Calculated properties

Crystal; Symmetry; System; expt.; Theory; Remark; E_surf [J/m^2]
NiP(001) surface; Pbca; 8.9 Å slab; -; MACE-MPA-0 (machine-learned potential); -; 1.25
WSn2(0001) surface; P6222; 5.0 Å slab; -; DFT (PBEsol); -; 1.17
stishovite (SiO2); -; (001) surface plane, 8.1 Å slab; SiO2 (amorphous): mean surface energy = 0.259 J/m² (296 K, surface in air, HF solution calorimetry); revPBE; doubtful: it includes the strain energy of another functional's geometry; 2.20
Ta4RuNi(100) surface; I422; 9.4 Å slab; -; MACE-MPA-0 (machine-learned potential); -; 2.45
hcp Tc; P63/mmc; (0001) surface, 4.4 Å film; -; revPBE; doubtful: it includes the strain energy of another functional's geometry; 2.11
PtNiGe2; P21/m; (010) surface, 7.2 Å film; -; DFT (LDA); doubtful: it includes the strain energy of another functional's geometry; 1.65
Hf2ZrWC4(010) surface; C2/m; 8.0 Å slab; -; DFT (PBEsol); -; 3.31
CsCl-type CsAu(110) surface; -; 12.4 Å slab; -; DFT (PBE); -; 0.13